Relaxed structures from a DFT study of F on Se's site in free-standing monolayer WSe2 (2H) under 2% biaxial compression

They can include metastable forms and reference structures, such as a clean host or a free molecule. Learned potentials proposed many of the starting structures, and made any amorphous part.

A slab (FSe71W36, net moment 1 μB), relaxed in HSE06:
108
Lattice="19.3288 0 0 -9.6644 16.7392 0 0 0 19" pbc="T T F"
Se -8.008 15.766 7.741
Se 8.009 15.766 7.741
Se 0 1.851 7.781
Se 3.207 1.893 7.841
Se 16.123 1.893 7.841
Se -1.621 4.645 7.842
Se 1.622 4.645 7.842
Se -6.428 12.998 7.837
Se 6.428 12.998 7.837
Se 9.665 12.998 7.829
Se 6.437 1.87 7.88
Se 9.665 1.866 7.89
Se 12.893 1.87 7.88
Se 8.054 4.648 7.889
Se 11.275 4.648 7.889
Se 4.834 4.65 7.876
Se 14.495 4.65 7.876
Se -3.223 7.438 7.867
Se 0 7.444 7.857
Se 3.223 7.438 7.867
Se 6.442 7.432 7.879
Se 9.665 7.43 7.882
Se 12.887 7.432 7.879
Se -4.828 10.221 7.867
Se -1.61 10.231 7.866
Se 1.61 10.231 7.866
Se 4.828 10.221 7.867
Se 8.05 10.214 7.861
Se 11.279 10.214 7.861
Se -3.214 13.02 7.861
Se 0 13.024 7.871
Se 3.215 13.02 7.861
Se -4.823 15.817 7.851
Se -1.608 15.817 7.875
Se 1.609 15.817 7.875
Se 4.824 15.817 7.851
W 9.664 16.665 9.346
W 3.19 0.012 9.498
W 16.14 0.012 9.498
W -1.561 2.791 9.505
W 1.562 2.79 9.505
W 0 5.568 9.528
W -1.61 8.367 9.549
W 1.61 8.367 9.549
W -6.443 11.159 9.543
W 6.444 11.159 9.543
W 9.665 11.154 9.534
W -4.839 13.949 9.532
W 4.84 13.949 9.532
W -8.047 13.954 9.494
W 8.047 13.954 9.494
W 6.435 0.004 9.553
W 9.665 0.001 9.567
W 12.894 0.004 9.553
W 4.806 2.79 9.558
W 8.046 2.79 9.573
W 11.283 2.79 9.573
W 14.524 2.79 9.558
W -3.213 5.577 9.552
W 3.213 5.577 9.552
W 6.438 5.577 9.569
W 9.665 5.577 9.574
W 12.891 5.577 9.569
W -4.829 8.366 9.558
W 4.829 8.366 9.558
W 8.052 8.367 9.561
W 11.277 8.367 9.561
W -3.221 11.161 9.551
W 0 11.16 9.553
W 3.222 11.161 9.55
W -1.613 13.953 9.555
W 1.614 13.953 9.555
F 0.001 2.181 10.826
Se 3.143 1.849 11.207
Se 16.187 1.849 11.207
Se 6.417 1.857 11.246
Se 12.913 1.857 11.246
Se -1.591 4.623 11.216
Se 1.592 4.623 11.216
Se 4.815 4.645 11.246
Se 14.514 4.645 11.246
Se -3.213 7.436 11.239
Se 0 7.424 11.226
Se 3.214 7.436 11.239
Se 6.439 7.442 11.249
Se 12.891 7.442 11.249
Se -4.835 10.236 11.235
Se -1.611 10.229 11.236
Se 1.612 10.229 11.236
Se 4.835 10.236 11.235
Se 8.057 10.24 11.232
Se 11.272 10.24 11.233
Se -6.463 13.038 11.212
Se -3.235 13.027 11.231
Se 0 13.022 11.238
Se 3.235 13.027 11.231
Se 6.463 13.038 11.212
Se 9.665 13.04 11.185
Se -4.874 15.82 11.206
Se -1.622 15.81 11.244
Se 1.623 15.81 11.244
Se 4.875 15.82 11.206
Se -8.116 15.86 11.15
Se 8.117 15.86 11.15
Se 9.665 1.858 11.255
Se 8.048 4.649 11.259
Se 11.281 4.649 11.259
Se 9.665 7.444 11.251

A slab (FSe71W36, net moment 1 μB), relaxed in HSE06:
108
Lattice="19.3288 0 0 -9.6644 16.7392 0 0 0 19" pbc="T T F"
Se 16.044 1.842 7.74
Se -1.627 4.714 7.74
Se -0.011 1.866 7.784
Se 3.221 1.873 7.843
Se 12.857 1.858 7.836
Se 1.631 4.62 7.843
Se 14.476 4.662 7.828
Se -3.234 7.465 7.836
Se -8.064 15.803 7.843
Se 8.089 15.807 7.843
Se 6.44 1.863 7.868
Se 9.653 1.861 7.868
Se 4.831 4.652 7.878
Se 8.044 4.654 7.88
Se 11.257 4.655 7.86
Se 0.009 7.445 7.852
Se 3.225 7.43 7.882
Se 6.439 7.442 7.89
Se 9.654 7.446 7.883
Se 12.872 7.452 7.86
Se -4.839 10.239 7.867
Se -1.609 10.237 7.861
Se 1.617 10.229 7.876
Se 4.835 10.228 7.892
Se 8.05 10.232 7.89
Se 11.267 10.235 7.879
Se -6.447 13.02 7.868
Se -3.222 13.021 7.867
Se 0.002 13.018 7.871
Se 3.225 13.014 7.876
Se 6.453 13.021 7.881
Se 9.662 13.019 7.878
Se -4.831 15.808 7.858
Se -1.612 15.809 7.867
Se 1.606 15.804 7.861
Se 4.833 15.799 7.852
W 17.649 2.83 9.345
W 0.024 0.042 9.506
W 3.209 0.007 9.53
W 6.439 0.002 9.55
W 12.887 0.008 9.532
W 16.133 0.022 9.499
W 1.585 2.747 9.507
W 11.273 2.792 9.542
W 14.495 2.781 9.493
W -0.007 5.547 9.499
W -3.215 5.585 9.493
W 12.879 5.584 9.533
W -1.617 8.365 9.532
W 14.494 8.371 9.542
W -4.836 13.952 9.55
W 9.664 0 9.551
W 4.824 2.785 9.553
W 8.047 2.79 9.559
W 3.206 5.558 9.56
W 6.437 5.578 9.571
W 9.659 5.581 9.561
W 1.609 8.362 9.555
W 4.827 8.364 9.575
W 8.049 8.372 9.575
W 11.272 8.373 9.561
W -6.446 11.165 9.558
W -3.222 11.16 9.551
W 0 11.156 9.555
W 3.22 11.16 9.568
W 6.445 11.167 9.575
W 9.663 11.166 9.57
W -8.053 13.959 9.553
W -1.612 13.95 9.553
W 1.613 13.951 9.555
W 4.838 13.955 9.554
W 8.064 13.974 9.56
F 0.275 1.701 10.829
Se 16.18 1.89 11.15
Se 3.188 1.857 11.219
Se 6.434 1.856 11.24
Se 9.669 1.86 11.235
Se 12.91 1.869 11.211
Se -1.601 4.572 11.15
Se 1.56 4.588 11.208
Se 4.817 4.638 11.247
Se 8.052 4.646 11.25
Se 11.285 4.648 11.232
Se 14.513 4.64 11.184
Se -3.217 7.415 11.211
Se -0.014 7.4 11.206
Se 3.203 7.42 11.248
Se 12.892 7.432 11.232
Se -4.83 10.225 11.235
Se -1.613 10.215 11.231
Se 1.604 10.22 11.245
Se 11.278 10.233 11.249
Se -6.444 13.029 11.24
Se -3.224 13.02 11.236
Se 0 13.02 11.239
Se 3.226 13.03 11.245
Se 6.451 13.045 11.247
Se 9.667 13.038 11.247
Se -8.068 15.839 11.218
Se -4.848 15.818 11.227
Se -1.613 15.811 11.236
Se 1.622 15.819 11.231
Se 4.86 15.842 11.206
Se 8.082 15.884 11.208
Se 6.437 7.436 11.26
Se 9.667 7.438 11.251
Se 4.829 10.232 11.256
Se 8.054 10.236 11.26

A slab (FSe71W36, charge -1), relaxed in HSE06:
108
Lattice="19.3288 0 0 -9.6644 16.7392 0 0 0 19" pbc="T T F"
Se 0 1.865 7.682
Se -8.036 15.78 7.798
Se 8.036 15.78 7.797
Se 3.18 1.904 7.912
Se 6.426 1.873 7.938
Se 9.665 1.868 7.948
Se 12.903 1.873 7.938
Se 16.149 1.904 7.912
Se -1.615 4.599 7.943
Se 1.615 4.599 7.943
Se 4.837 4.65 7.931
Se 14.492 4.65 7.931
Se -3.219 7.433 7.92
Se 0 7.432 7.909
Se 3.219 7.433 7.921
Se 6.442 7.43 7.941
Se 9.665 7.428 7.943
Se 12.887 7.43 7.941
Se -4.83 10.219 7.923
Se -1.61 10.225 7.922
Se 1.61 10.225 7.922
Se 4.83 10.219 7.923
Se 8.05 10.213 7.918
Se 11.279 10.213 7.918
Se -6.434 13.004 7.887
Se -3.216 13.018 7.912
Se 0 13.023 7.92
Se 3.216 13.018 7.912
Se 6.434 13.004 7.887
Se 9.665 12.994 7.875
Se -4.823 15.817 7.887
Se -1.609 15.819 7.928
Se 1.609 15.819 7.928
Se 4.823 15.817 7.887
Se 8.053 4.647 7.951
Se 11.276 4.647 7.951
W 0 0.061 9.368
W 8.061 13.956 9.539
W 11.268 13.956 9.539
W -6.474 16.736 9.534
W 6.474 16.736 9.534
W 6.427 0.001 9.603
W 9.665 0.002 9.62
W 12.903 0.001 9.603
W -1.438 2.682 9.57
W 1.439 2.683 9.57
W 4.806 2.805 9.618
W 8.042 2.786 9.632
W 11.287 2.786 9.632
W 14.523 2.805 9.618
W 0 5.575 9.593
W 3.236 5.579 9.609
W 6.436 5.574 9.63
W 9.665 5.576 9.636
W 12.893 5.574 9.63
W 16.093 5.579 9.609
W -4.823 8.366 9.615
W -1.605 8.36 9.605
W 1.605 8.36 9.605
W 4.823 8.366 9.615
W 8.053 8.368 9.62
W 11.277 8.368 9.62
W -6.444 11.164 9.596
W -3.223 11.161 9.602
W 0 11.161 9.604
W 3.223 11.161 9.602
W 6.445 11.164 9.596
W 9.665 11.158 9.588
W -4.841 13.956 9.578
W -1.613 13.952 9.604
W 1.613 13.952 9.604
W 4.842 13.956 9.578
Se 3.11 1.836 11.249
Se 16.219 1.836 11.249
F 0 2.318 11.21
Se -1.591 4.59 11.244
Se 1.591 4.59 11.244
Se 9.665 13.047 11.239
Se -8.142 15.895 11.174
Se 8.142 15.895 11.175
Se 6.406 1.851 11.3
Se 9.665 1.855 11.311
Se 12.923 1.851 11.3
Se 4.814 4.644 11.314
Se 8.047 4.645 11.318
Se 11.282 4.645 11.318
Se 14.515 4.644 11.314
Se -3.208 7.433 11.3
Se 0 7.42 11.29
Se 3.209 7.433 11.3
Se 6.437 7.443 11.306
Se 9.665 7.445 11.311
Se 12.893 7.443 11.306
Se -4.836 10.239 11.288
Se -1.611 10.228 11.286
Se 1.611 10.228 11.286
Se 4.836 10.239 11.288
Se 8.056 10.245 11.287
Se 11.273 10.245 11.287
Se -3.239 13.03 11.277
Se 0 13.022 11.288
Se 3.239 13.03 11.277
Se -6.469 13.052 11.258
Se 6.469 13.052 11.258
Se -4.885 15.821 11.254
Se -1.626 15.809 11.292
Se 1.626 15.809 11.292
Se 4.885 15.821 11.254

A slab (FSe71W36, charge -2, net moment 1 μB), relaxed in HSE06:
108
Lattice="19.3288 0 0 -9.6644 16.7392 0 0 0 19" pbc="T T F"
Se 0 1.822 7.655
Se -8.018 15.77 7.807
Se 8.019 15.77 7.807
Se -3.215 7.429 7.945
Se 0 7.421 7.94
Se 3.216 7.429 7.946
Se 8.05 10.214 7.943
Se 11.28 10.214 7.943
Se -6.429 13.002 7.912
Se -3.214 13.018 7.938
Se 0 13.02 7.948
Se 3.214 13.018 7.938
Se 6.429 13.002 7.912
Se 9.665 12.994 7.894
Se -4.823 15.824 7.914
Se 4.823 15.824 7.914
Se 3.161 1.932 7.968
Se 6.434 1.869 7.952
Se 9.665 1.868 7.977
Se 12.896 1.869 7.952
Se 16.168 1.932 7.968
Se -1.621 4.597 7.977
Se 1.621 4.597 7.977
Se 8.056 4.646 7.979
Se 11.273 4.646 7.978
Se 4.845 4.652 7.963
Se 14.484 4.652 7.963
Se 6.444 7.431 7.967
Se 9.665 7.428 7.971
Se 12.886 7.432 7.967
Se -4.828 10.216 7.951
Se -1.608 10.222 7.951
Se 1.609 10.222 7.951
Se 4.828 10.216 7.951
Se -1.609 15.818 7.956
Se 1.609 15.818 7.956
W 0 0.024 9.373
W 6.429 0.006 9.63
W 9.665 0 9.647
W 12.9 0.006 9.63
W -1.349 2.682 9.6
W 1.35 2.682 9.6
W 4.842 2.806 9.646
W 14.487 2.806 9.645
W 0 5.573 9.628
W 3.251 5.585 9.64
W 16.079 5.585 9.639
W -4.82 8.362 9.642
W -1.604 8.357 9.635
W 1.605 8.357 9.635
W 4.82 8.362 9.643
W 8.054 8.371 9.646
W 11.276 8.371 9.646
W -6.443 11.164 9.621
W -3.222 11.161 9.629
W 0 11.16 9.632
W 3.222 11.161 9.629
W 6.444 11.164 9.621
W 9.665 11.16 9.612
W -8.059 13.955 9.559
W -4.838 13.959 9.603
W -1.612 13.95 9.631
W 1.612 13.95 9.631
W 4.838 13.959 9.603
W 8.059 13.955 9.559
W -6.477 16.737 9.556
W 6.478 16.737 9.556
W 8.04 2.781 9.659
W 11.289 2.781 9.659
W 6.444 5.578 9.658
W 9.665 5.575 9.663
W 12.886 5.578 9.658
Se -8.14 15.89 11.194
Se 8.141 15.89 11.194
Se 6.415 1.846 11.342
Se 12.914 1.846 11.342
Se 3.098 1.861 11.252
Se 9.665 1.854 11.337
Se 16.232 1.861 11.252
F 0 2.309 11.298
Se -1.6 4.599 11.29
Se 1.6 4.599 11.29
Se 4.825 4.645 11.339
Se 8.05 4.644 11.345
Se 11.279 4.644 11.345
Se 14.504 4.645 11.339
Se -3.207 7.431 11.333
Se 0 7.413 11.322
Se 3.207 7.431 11.333
Se 6.439 7.446 11.334
Se 9.665 7.447 11.336
Se 12.89 7.446 11.333
Se -4.835 10.237 11.312
Se -1.611 10.226 11.313
Se 1.612 10.226 11.313
Se 4.836 10.237 11.312
Se 8.057 10.249 11.311
Se 11.272 10.249 11.311
Se -3.239 13.031 11.304
Se 0 13.021 11.316
Se 3.24 13.031 11.304
Se -6.468 13.054 11.28
Se 6.468 13.054 11.28
Se 9.665 13.051 11.26
Se -4.889 15.828 11.277
Se -1.627 15.808 11.319
Se 1.627 15.808 11.318
Se 4.89 15.828 11.277

A slab (FSe71W36, charge +1), relaxed in rev-vdW-DF2:
108
Lattice="19.4298 0 0 -9.7149 16.8267 0 0 0 19" pbc="T T F"
Se 0 1.869 7.716
Se 3.249 1.887 7.795
Se 12.949 1.876 7.85
Se 16.181 1.886 7.795
Se -1.64 4.675 7.795
Se 1.639 4.675 7.795
Se 4.865 4.679 7.848
Se 14.564 4.679 7.848
Se -3.246 7.479 7.85
Se -0.001 7.48 7.836
Se 3.245 7.479 7.85
Se 9.714 13.078 7.848
Se -8.105 15.874 7.796
Se -4.856 15.891 7.837
Se 4.856 15.891 7.837
Se 8.105 15.874 7.795
Se 6.48 1.876 7.85
Se 9.714 1.874 7.863
Se 8.099 4.678 7.865
Se 11.331 4.677 7.865
Se 6.481 7.48 7.866
Se 9.714 7.479 7.872
Se 12.948 7.48 7.865
Se -4.861 10.281 7.863
Se -1.622 10.283 7.855
Se 1.621 10.283 7.855
Se 4.861 10.281 7.863
Se 8.096 10.279 7.866
Se 11.332 10.279 7.866
Se -6.48 13.081 7.85
Se -3.24 13.085 7.855
Se 0 13.087 7.858
Se 3.239 13.086 7.855
Se 6.48 13.081 7.85
Se -1.618 15.894 7.855
Se 1.618 15.894 7.855
W 0 0.027 9.453
W 3.208 0.018 9.51
W 16.223 0.018 9.51
W -1.596 2.791 9.453
W 1.596 2.791 9.452
W 4.841 2.803 9.546
W 14.589 2.801 9.546
W -3.228 5.595 9.546
W -0.001 5.573 9.509
W 3.227 5.596 9.546
W -8.102 14.038 9.546
W 8.102 14.038 9.546
W 6.467 0.006 9.552
W 9.714 0.002 9.564
W 12.962 0.006 9.552
W 8.09 2.807 9.568
W 11.339 2.806 9.568
W 6.475 5.608 9.569
W 9.715 5.608 9.577
W 12.955 5.608 9.569
W -1.62 8.402 9.552
W 1.619 8.402 9.552
W 4.856 8.408 9.568
W 8.095 8.414 9.577
W 11.334 8.414 9.577
W 14.573 8.408 9.568
W -3.24 11.217 9.564
W 0 11.213 9.561
W 3.239 11.217 9.565
W 6.481 11.222 9.568
W 9.714 11.22 9.569
W 12.949 11.222 9.568
W -4.868 14.027 9.552
W -1.623 14.024 9.561
W 1.623 14.024 9.562
W 4.867 14.027 9.552
F 0 1.869 10.677
Se 3.166 1.877 11.216
Se 16.264 1.876 11.216
Se -1.589 4.608 11.216
Se 1.588 4.607 11.216
Se -0.001 7.437 11.239
Se -4.893 15.912 11.24
Se 4.893 15.912 11.239
Se -8.138 15.952 11.216
Se 8.138 15.952 11.216
Se 6.454 1.87 11.262
Se 9.715 1.869 11.272
Se 12.975 1.87 11.262
Se 4.841 4.665 11.259
Se 8.09 4.671 11.279
Se 11.339 4.671 11.279
Se 14.588 4.665 11.259
Se -3.228 7.459 11.262
Se 3.227 7.459 11.262
Se 6.471 7.475 11.279
Se 9.715 7.479 11.284
Se 12.958 7.475 11.279
Se -4.857 10.283 11.272
Se -1.618 10.271 11.265
Se 1.617 10.271 11.265
Se 4.857 10.283 11.273
Se 8.095 10.289 11.28
Se 11.334 10.289 11.279
Se -6.488 13.106 11.262
Se -3.248 13.094 11.265
Se 0 13.087 11.266
Se 3.247 13.094 11.265
Se 6.488 13.106 11.262
Se 9.715 13.106 11.26
Se -1.63 15.896 11.265
Se 1.629 15.896 11.265

A slab (FSe71W36, net moment 1 μB), relaxed in rev-vdW-DF2:
108
Lattice="19.4298 0 0 -9.7149 16.8267 0 0 0 19" pbc="T T F"
Se 0 1.868 7.727
Se -8.073 15.856 7.728
Se 8.072 15.856 7.727
Se 3.224 1.901 7.809
Se 16.206 1.9 7.809
Se -1.63 4.667 7.813
Se 1.63 4.668 7.813
Se 4.859 4.675 7.848
Se 14.571 4.675 7.848
Se -3.24 7.477 7.839
Se 0 7.481 7.829
Se 3.241 7.477 7.839
Se -4.856 10.276 7.842
Se -1.619 10.283 7.84
Se 1.619 10.283 7.84
Se 4.855 10.276 7.842
Se 8.093 10.269 7.837
Se 11.337 10.269 7.837
Se -6.468 13.07 7.813
Se -3.234 13.087 7.834
Se 0 13.091 7.843
Se 3.234 13.087 7.834
Se 6.467 13.07 7.813
Se 9.715 13.068 7.806
Se -4.852 15.898 7.82
Se -1.617 15.899 7.846
Se 1.617 15.899 7.846
Se 4.851 15.898 7.82
Se 6.47 1.88 7.851
Se 9.715 1.876 7.862
Se 12.96 1.88 7.851
Se 8.096 4.673 7.862
Se 11.334 4.673 7.862
Se 6.477 7.472 7.854
Se 9.715 7.47 7.857
Se 12.953 7.472 7.854
W 9.713 16.799 9.357
W 3.201 0.01 9.488
W 6.467 0.003 9.544
W 12.963 0.003 9.544
W 16.228 0.009 9.487
W -1.561 2.79 9.488
W 1.562 2.791 9.488
W 4.83 2.805 9.55
W 14.6 2.805 9.55
W -3.23 5.606 9.544
W 0 5.593 9.518
W 3.231 5.606 9.543
W -1.618 8.408 9.542
W 1.618 8.408 9.542
W -6.479 11.22 9.539
W -3.239 11.219 9.544
W 0 11.218 9.546
W 3.239 11.219 9.544
W 6.479 11.22 9.539
W 9.715 11.214 9.532
W -8.094 14.03 9.494
W -4.867 14.024 9.525
W -1.623 14.026 9.547
W 1.622 14.026 9.546
W 4.866 14.024 9.525
W 8.094 14.03 9.494
W 9.715 0.001 9.559
W 8.088 2.804 9.566
W 11.343 2.804 9.566
W 6.471 5.606 9.563
W 9.715 5.606 9.569
W 12.959 5.606 9.563
W -4.854 8.41 9.553
W 4.854 8.41 9.553
W 8.094 8.412 9.557
W 11.336 8.412 9.557
F 0.001 2.157 10.862
Se 3.154 1.858 11.217
Se 16.276 1.857 11.216
Se -1.596 4.633 11.222
Se 1.597 4.634 11.222
Se 0 7.457 11.239
Se -1.62 10.281 11.249
Se 1.62 10.281 11.249
Se 11.331 10.294 11.25
Se -6.497 13.11 11.229
Se -3.253 13.096 11.244
Se 3.253 13.096 11.244
Se 6.497 13.11 11.229
Se 9.715 13.109 11.207
Se -4.903 15.905 11.217
Se 4.902 15.904 11.217
Se -8.162 15.954 11.167
Se 8.161 15.953 11.168
Se 6.448 1.866 11.257
Se 9.715 1.867 11.268
Se 12.982 1.865 11.257
Se 4.838 4.668 11.26
Se 8.089 4.672 11.273
Se 11.341 4.672 11.273
Se 14.592 4.668 11.26
Se -3.229 7.472 11.255
Se 3.229 7.472 11.254
Se 6.471 7.48 11.264
Se 9.715 7.483 11.267
Se 12.958 7.48 11.264
Se -4.861 10.29 11.25
Se 4.86 10.29 11.25
Se 8.099 10.294 11.25
Se 0 13.09 11.251
Se -1.632 15.893 11.256
Se 1.632 15.893 11.256

A slab (FSe71W36, charge -1), relaxed in rev-vdW-DF2:
108
Lattice="19.4298 0 0 -9.7149 16.8267 0 0 0 19" pbc="T T F"
Se 0 1.869 7.647
Se -8.085 15.867 7.804
Se 8.085 15.867 7.804
Se 3.2 1.913 7.905
Se 6.463 1.88 7.928
Se 9.715 1.878 7.942
Se 12.967 1.88 7.928
Se 16.23 1.913 7.905
Se -1.626 4.622 7.936
Se 1.626 4.622 7.936
Se 4.864 4.676 7.924
Se 8.096 4.673 7.945
Se 11.334 4.673 7.945
Se 14.566 4.676 7.924
Se -3.236 7.472 7.914
Se 0 7.468 7.904
Se 3.236 7.472 7.915
Se 6.476 7.471 7.938
Se 9.715 7.47 7.94
Se 12.954 7.471 7.938
Se -4.856 10.274 7.922
Se -1.618 10.277 7.92
Se 1.618 10.277 7.92
Se 4.856 10.274 7.922
Se 8.093 10.269 7.918
Se 11.337 10.269 7.918
Se -6.469 13.074 7.887
Se -3.234 13.086 7.911
Se 0 13.089 7.917
Se 3.234 13.086 7.911
Se 6.469 13.074 7.887
Se 9.715 13.065 7.877
Se -4.85 15.899 7.885
Se -1.618 15.9 7.924
Se 1.618 15.9 7.923
Se 4.85 15.899 7.884
W 0 0.082 9.397
W 3.209 0.001 9.552
W 6.46 0.002 9.619
W 9.715 0.002 9.635
W 12.969 0.002 9.618
W 16.221 0.001 9.551
W -1.436 2.684 9.572
W 1.436 2.684 9.572
W 4.838 2.82 9.63
W 8.084 2.8 9.646
W 11.346 2.8 9.646
W 14.591 2.82 9.63
W 0 5.599 9.605
W 3.253 5.609 9.623
W 6.47 5.604 9.645
W 12.96 5.604 9.645
W 16.177 5.609 9.623
W -4.846 8.408 9.633
W -1.614 8.401 9.622
W 1.614 8.401 9.622
W 4.847 8.408 9.633
W 8.094 8.413 9.639
W 11.335 8.413 9.639
W -6.478 11.225 9.617
W -3.239 11.219 9.621
W 0 11.218 9.622
W 3.24 11.219 9.621
W 6.478 11.225 9.617
W 9.715 11.219 9.609
W -8.102 14.031 9.563
W -4.867 14.03 9.598
W -1.621 14.024 9.621
W 1.621 14.024 9.621
W 4.867 14.03 9.598
W 8.102 14.031 9.563
W 9.715 5.606 9.651
F 0.001 2.278 11.248
Se -8.183 15.984 11.216
Se 8.183 15.984 11.216
Se 3.126 1.855 11.279
Se 6.441 1.861 11.337
Se 9.715 1.866 11.345
Se 12.989 1.861 11.337
Se 16.305 1.855 11.279
Se -1.596 4.6 11.275
Se 1.597 4.601 11.275
Se 4.839 4.667 11.347
Se 14.591 4.667 11.347
Se -3.224 7.468 11.339
Se 0 7.45 11.326
Se 3.224 7.468 11.339
Se 6.47 7.481 11.344
Se 9.715 7.484 11.349
Se 12.96 7.481 11.344
Se -4.86 10.291 11.327
Se -1.619 10.278 11.324
Se 1.619 10.278 11.324
Se 4.861 10.291 11.327
Se 8.098 10.299 11.328
Se 11.332 10.299 11.328
Se -6.501 13.122 11.301
Se -3.255 13.098 11.316
Se 0 13.09 11.327
Se 3.255 13.098 11.316
Se 6.502 13.122 11.301
Se 9.715 13.118 11.283
Se -4.91 15.907 11.293
Se -1.634 15.893 11.328
Se 1.634 15.893 11.328
Se 4.91 15.907 11.293
Se 8.088 4.669 11.353
Se 11.341 4.669 11.353

A slab (FSe71W36, charge -2, net moment 1 μB), relaxed in rev-vdW-DF2:
108
Lattice="19.4298 0 0 -9.7149 16.8267 0 0 0 19" pbc="T T F"
Se 0 1.849 7.633
Se -8.076 15.861 7.801
Se 8.077 15.86 7.799
Se 3.187 1.932 7.936
Se 6.468 1.877 7.93
Se 12.962 1.877 7.929
Se 16.243 1.932 7.935
Se -1.627 4.63 7.95
Se 1.627 4.631 7.949
Se 4.863 4.675 7.944
Se 14.567 4.676 7.944
Se -3.23 7.471 7.924
Se 0 7.463 7.914
Se 3.23 7.471 7.924
Se -4.856 10.27 7.939
Se -1.617 10.277 7.935
Se 1.617 10.277 7.934
Se 4.856 10.27 7.939
Se 8.093 10.27 7.929
Se 11.337 10.27 7.929
Se -6.467 13.072 7.896
Se -3.231 13.086 7.922
Se 0 13.087 7.928
Se 3.231 13.085 7.922
Se 6.467 13.072 7.895
Se 9.715 13.062 7.879
Se -4.849 15.902 7.897
Se -1.616 15.901 7.934
Se 1.616 15.901 7.933
Se 4.849 15.902 7.896
Se 9.715 1.877 7.955
Se 8.096 4.673 7.96
Se 11.334 4.673 7.96
Se 6.477 7.472 7.951
Se 9.715 7.467 7.952
Se 12.953 7.472 7.951
W -0.001 0.057 9.388
W 3.202 -0.001 9.558
W 6.465 0.006 9.631
W 9.715 0 9.648
W 12.965 0.006 9.63
W -1.385 2.698 9.59
W 1.385 2.7 9.59
W 4.861 2.813 9.643
W 14.569 2.813 9.643
W 0 5.604 9.624
W 3.255 5.618 9.639
W 16.175 5.618 9.639
W -4.843 8.403 9.647
W -1.609 8.398 9.637
W 1.609 8.398 9.637
W 4.843 8.403 9.647
W -6.48 11.227 9.628
W -3.239 11.22 9.634
W 0 11.218 9.636
W 3.239 11.22 9.634
W 6.48 11.227 9.628
W 9.715 11.219 9.619
W -4.865 14.03 9.608
W -1.618 14.025 9.633
W 1.618 14.025 9.633
W 4.865 14.03 9.607
W 8.103 14.03 9.568
W 11.327 14.03 9.568
W 6.514 16.825 9.557
W 8.081 2.794 9.659
W 11.349 2.794 9.659
W 6.472 5.606 9.659
W 9.715 5.604 9.666
W 12.958 5.606 9.659
W 8.098 8.415 9.652
W 11.332 8.415 9.652
Se -8.185 15.982 11.22
Se 8.184 15.982 11.221
Se 3.116 1.869 11.276
Se 16.313 1.867 11.276
F 0.001 2.289 11.294
Se -1.601 4.615 11.304
Se 1.601 4.616 11.304
Se 0 7.448 11.349
Se -4.862 10.29 11.337
Se -1.619 10.28 11.338
Se 1.619 10.28 11.338
Se 4.862 10.29 11.336
Se 8.099 10.303 11.34
Se 11.331 10.303 11.34
Se -6.503 13.125 11.311
Se -3.254 13.1 11.329
Se 0 13.089 11.341
Se 3.254 13.1 11.328
Se 6.502 13.125 11.31
Se 9.715 13.119 11.29
Se -4.914 15.911 11.299
Se -1.634 15.893 11.343
Se 1.634 15.893 11.343
Se 4.914 15.911 11.298
Se 6.447 1.855 11.362
Se 9.715 1.864 11.358
Se 12.983 1.855 11.361
Se 4.841 4.665 11.357
Se 8.089 4.668 11.367
Se 11.341 4.668 11.367
Se 14.589 4.665 11.356
Se -3.22 7.469 11.36
Se 3.22 7.469 11.36
Se 6.472 7.483 11.358
Se 9.715 7.483 11.363
Se 12.958 7.483 11.358
